Calculated properties

| Formula | Space group | Theory | Formation enthalpy [eV atom⁻¹] |
|---|---|---|---|
| CeNH | P4/nmm | r2SCAN meta-GGA | -1.17 |
| Pb2(CN2)S | R-3m | r2SCAN+rVV10 | -0.17 |
| Ni2AlSi | P6_3/mmc | r2SCAN meta-GGA | -0.58 |
| scheelite-type cesium pertechnetate | I4_1/a | r2SCAN meta-GGA | -1.85 |